PBEsol predicts that boundary diffusion of Mo in hcp Ru along the (10-13)[1-210] symmetric tilt boundary (remark: the same calculation in r2SCAN missed its lab check) has an energy of the segregated solute minus that at its most stable site in bulk Ru of -0.28 eV.